DFT results

[PBEsol+D3] CdZn3Se2STe (space group Cm): computed minimum vertical band gap = 0.712 eV
[MACE-MPA-0 (machine-learned potential)] Mg2Pb3S5 (space group R-3m): modulus of rigidity (Hill average) = 26.94 GPa, VRH-averaged elastic modulus E = 69.70 GPa, elastic stiffness constant C11 = 82.42 GPa, elastic stiffness constant C12 = 38.76 GPa, elastic stiffness constant C13 = 42.76 GPa, elastic stiffness constant C33 = 95.43 GPa
[OFR2] Ti6Zn2As (space group P-62m): formation energy from the elements = -0.37 eV atom⁻¹
[hybrid DFT (HSE06)] Hf2PdIn (space group P4/mmm): Debye temperature from elastic constants = 219.3 K